{"formula": "Li5Ni3Ti2O10", "sg": "P-1, triclinic", "xc": "r2SCAN+U", "remark": "the magnetic order is undecided", "magnetic moment [μ_B/atom]": 0.25}
{"formula": "CdNpO4", "sg": "C2/m, monoclinic", "xc": "r2SCAN", "remark": "the magnetic order is undecided", "magnetic moment [μ_B/atom]": 0.17}
{"formula": "BaCo2(PO4)2", "sg": "P-3, trigonal", "xc": "r2SCAN+U", "magnetic moment [μ_B/atom]": 0.00}
{"formula": "YbMgGe", "sg": "Pnma, orthorhombic", "xc": "r2SCAN", "magnetic moment [μ_B/atom]": 0.00}